Q: What does PBEsol on HSE06 geometries give for substitutional Ge on the Zr site complexed with substitutional C on the O site (GeZr–CO) in baddeleyite (zirconia) (charge -1, spin 1/2, on the O site with 4 Zr at a mean 2.21 Å, about C1 symmetry, nucleus: Zr with 6 O at 2.02 to 2.34 Å and 1 C at 2.32 Å, 2.32 Å from the atom with the most spin) (remark: this charge is never the stable one)?
A: The ⁹¹Zr nuclear quadrupole coupling constant (NQCC) is -34.2 MHz and the atomic spin population (Voronoi partitioning) is 0.024 electrons.